DFT results

Task: estimate the r²SCAN+rVV10 result for cubic Cu₃TiTe₄ [P-43m].
Answer: ρ_calc 6.18 g/cm³, signed distance to the hull of all other phases (positive above) 10 meV atom⁻¹, crystal binding energy relative to isolated atoms 3.79 eV/atom and Fermi-level density of states 0.86 per eV per atom

Task: estimate the r2SCAN result for melilite-type strontium zinc silicate.
Answer: atomic volume 14 Å^3/atom

Q: What does r²SCANh give for trigonal TlAg₁₄In₇Ga₆O₂₈ [P-3]?
A: The calculated bandgap energy is 1.5 eV.

Task: estimate the r2SCAN result for CuNiAlBr6 [R3].
Answer: ρ_calc 4.51 g/cm³, signed distance to the hull of all other phases (positive above) 50 meV atom⁻¹ and crystal binding energy relative to isolated atoms 3.08 eV/atom

Task: estimate the r2SCAN result for the trigonal Al₃TaN₄ (10-10) surface [P3m1].
Answer: specific surface energy 2.2 J/m^2

Task: estimate the r²SCAN+rVV10 result for the monoclinic Hg₃As₄O₁₂I₂ (001) surface [C2/c].
Answer: valence band maximum below the vacuum level 6.8 eV

Task: estimate the r2SCAN result for the rhombohedral Co₅Ga₄As₂ (0001) surface [R-3m].
Answer: specific surface energy 0.1 J/m^2

Q: What does r2SCAN give for the rutile germanium dioxide (100) surface (on: cation)?
A: The energy change upon H₂O adsorption on a metal or metalloid ion is -1.26 eV, the energy change upon NH₃ adsorption on a metal or metalloid ion is -1.43 eV and the relative energy of adsorption ΔE_ad(H₂O) − ΔE_ad(NH₃) at a surface metal or metalloid ion is 0.17 eV.